DFT results

At the r²SCAN+rVV10 level, the etch step (*Si)2(*SiH)SiBr + Br2(g) → (*Si)(*SiH)SiBr2 + *SiBr (Br2 breaking the Si-Si back bond) on H-terminated Si(100)-(2×1) (one H per dimer atom) (simulation cell of 1.18 nm²) shows a new Si-Br bond length in the product, shorter of two of 2.25 Å and a new Si–Br bond length in the final state, longer of the two of 2.33 Å.